Computed values

When BaLi4P2 (space group No. 141) is calculated with PET-MAD-S 1.6 (machine-learned potential), the elastic constant C44 is 8.26 GPa. When SnPbCs2Cl6 (space group No. 123) is calculated with PET-OMAD-S (machine-learned potential), the elastic constant C44 is 4.89 GPa and the highest zone-centre vibration of the computed cell is 251.7 cm⁻¹. When Zn4CdMg3O8 (space group No. 166) is calculated with SevenNet-l3i5 (machine-learned potential), the elastic constant C44 is 48.53 GPa, the highest zone-centre vibration of the computed cell is 559.3 cm⁻¹, the energy of mixing from MgZnO2 and CdZnO2 in the R-3m structure is 34.23 meV/atom, the Poisson's ratio (Hill average) is 0.345, the longitudinal speed of sound in a polycrystal is 6.397 km/s and the transverse speed of sound in a polycrystal is 3.110 km/s. When InAgTe2 (space group No. 160) is calculated with PET-OMat-S (machine-learned potential), the elastic constant C44 is 8.36 GPa. We ran PET-OMat-S (machine-learned potential) on GaIn2Sb3 (space group No. 156) and found that its elastic constant C44 is 16.51 GPa. We ran MACE-MPA-0 (machine-learned potential) on CaCO (space group No. 107) and found that its elastic constant C44 is 16.64 GPa, its Poisson's ratio (Hill average) is 0.346, its longitudinal speed of sound in a polycrystal is 7.229 km/s, its transverse speed of sound in a polycrystal is 3.506 km/s and its elastic Debye temperature is 480.8 K. We ran DFT (LDA) on GeBiSbTe4 (space group No. 160) and found that its elastic constant C44 is 39.09 GPa. When PdNi4 (space group R-3m) is calculated with MEAM (force field), the elastic constant C44 is 68.14 GPa, the Poisson's ratio (Hill average) is 0.316, the longitudinal speed of sound in a polycrystal is 5.541 km/s, the transverse speed of sound in a polycrystal is 2.873 km/s and the elastic Debye temperature is 419.2 K.